Formula  System  Method  Remark  Result
amorphous Al2O3 film surface with an areal OH density of 7.2/nm²  reaction O-H* + AlMe2(OiPr) → O-AlMe2* + iPrOH (AlMe2(OiPr) = isopropoxodimethylaluminium) at a full inhibitor layer of acetic acid (bound by AcOH + OH* → C2H3O2* + H2O; 5.4 per nm²), less one molecule per cell,, surface cell area 1.11 nm²  HSE06-D3(BJ)//r2SCAN+rVV10  not checked against measurements; one patch of a glass that a learned potential made; the reference layer relaxed to a lower form; the slab has a lower form  transition-state energy relative to the separated reactants 0.08 eV; transition-state energy relative to the adsorbed state 1.69 eV; inhibitor-induced shift in transition-state energy (inhibited minus uninhibited surface, each at its best site) 2.49 eV; reaction energy before product desorption, relative to the separated reactants -0.75 eV; ΔE, separated reactants → separated products -0.72 eV
amorphous Si3N4 with 4.3 NH2 and 4.3 NH per 100 Å² of surface  reaction Ru(tmm)(CO)3 → Ru(tmm)(CO)2* + CO (Ru(tmm)(CO)3 = tricarbonyl(trimethylenemethane)ruthenium) at a full inhibitor layer of acetylacetone (enol) (bound by Hacac + NH2* → C5H7O2* + NH3; 3.4 per nm²), less one molecule per cell,, surface cell area 1.16 nm²  ωB97M-V//r2SCAN+rVV10  not checked against measurements; from a constrained structure, not a true saddle; its edge-sharing tetrahedra may be unusually reactive; one patch of a glass that a learned potential made; the slab has a lower form  transition-state energy relative to the separated reactants 0.98 eV; transition-state energy relative to the adsorbed state 1.69 eV; inhibitor-induced shift in transition-state energy (inhibited minus uninhibited surface, each at its best site) 0.13 eV
bare W(110)  reaction HfCp(NMe2)3 → C11H22HfN3* + H* (by C-H scission; HfCp(NMe2)3 = (cyclopentadienyl)tris(dimethylamido)hafnium) at a full inhibitor layer of pyrrole (bound by pyrrole → C4H4N* + ½ H2; 4.7 per nm²), less one molecule per cell,, 1.48 nm² cell  rev-vdW-DF2//r2SCAN+rVV10  not checked against measurements  transition-state energy relative to the separated reactants -0.04 eV; transition-state energy relative to the adsorbed state 0.93 eV; inhibitor-induced shift in transition-state energy (inhibited minus uninhibited surface, each at its best site) 2.62 eV
amorphous SiO2 film surface with an areal OH density of 4.1/nm²  reaction Ru(tmm)(CO)3 → Ru(tmm)(CO)2* + CO (Ru(tmm)(CO)3 = tricarbonyl(trimethylenemethane)ruthenium) at a full inhibitor layer of acetic acid (bound by AcOH + OH* → C2H3O2* + H2O; 3.4 per nm²), less one molecule per cell,, surface cell area 1.45 nm²  optB88-vdW//r2SCAN+rVV10  not checked against measurements; one patch of a glass that a learned potential made; the slab has a lower form  transition-state energy relative to the separated reactants 0.91 eV; transition-state energy relative to the adsorbed state 1.70 eV; inhibitor-induced shift in transition-state energy (inhibited minus uninhibited surface, each at its best site) 0.21 eV; reaction energy before product desorption, relative to the separated reactants 0.72 eV; ΔE, separated reactants → separated products 1.08 eV
clean Ru(0001) surface  reaction [C6H6N]* + Ru(cymene)(chd) → [C6H6N]Ru(cymene)* + chd (Ru(cymene)(chd) = (1,3-cyclohexadiene)(p-cymene)ruthenium) at a full inhibitor layer of aniline (bound by aniline → C6H6N* + ½ H2; 1.9 per nm²), surface cell area 1.57 nm²  rev-vdW-DF2//r2SCAN+rVV10  not checked against measurements; from a constrained structure, not a true saddle  transition-state energy relative to the separated reactants 1.43 eV; transition-state energy relative to the adsorbed state 2.42 eV
clean Cu(111) surface  reaction Hf(OtBu)4 → C16H35HfO4* + H* (by C-H scission; Hf(OtBu)4 = tetrakis(tert-butoxo)hafnium) at a full inhibitor layer of butylphosphonic acid (bound by BuPO3H2 → PC4H10O3* + ½ H2; 5.4 per nm²), less one molecule per cell,, surface cell area 1.48 nm²  r2SCAN+rVV10  not checked against measurements; a surface atom is drawn up, over an unknown barrier; from a constrained structure, not a true saddle; the inhibitors move aside, over an unknown barrier; the reference layer relaxed to a lower form  transition-state energy relative to the separated reactants 2.69 eV; transition-state energy relative to the adsorbed state 3.46 eV; inhibitor-induced shift in transition-state energy (inhibited minus uninhibited surface, each at its best site) 3.03 eV
amorphous HfO2 film surface with an areal OH density of 6.7/nm²  reaction [C6H5N]H* + Ru(EtCp)2 → [C6H5N]Ru(EtCp)* + EtCpH (Ru(EtCp)2 = bis(ethylcyclopentadienyl)ruthenium) at a full inhibitor layer of aniline (bound by aniline + OH* → C6H6N* + H2O; 4.2 per nm²), less one molecule per cell,, surface cell area 1.19 nm²  optB88-vdW//r2SCAN+rVV10  not checked against measurements; one patch of a glass that a learned potential made  transition-state energy relative to the separated reactants 1.70 eV; transition-state energy relative to the adsorbed state 2.70 eV; reaction energy before product desorption, relative to the separated reactants 1.11 eV; ΔE, separated reactants → separated products 1.54 eV